{"formula": "aqueous conversion of [Mn(C6H4O2)(OH)(H2O)2]⁻ (distorted trigonal bipyramidal, sextet, ligand bound by 2 phenolic O) to [Mn(C6H5O2)(OH)2(H2O)]⁻ (tetrahedral, sextet, ligand bound by 1 phenolic O, protonated at phenolic O)", "case": "balanced by liquid water; ligand, in any protonation state: catecholate", "xc": "ωB97M-V/SMD//B3LYP-D4 with no outer waters", "remark": "not checked against measurements", "standard Gibbs energy change at 25 °C [kJ/mol]": 24.3}